| crystal | space group | theory | D(E) averaged from about 0.4 eV below to about 0.4 eV above E_F [states/eV per atom] |
|---|---|---|---|
| TiTa2Mo6 | P-31m | DFT (PBEsol) | 0.674 |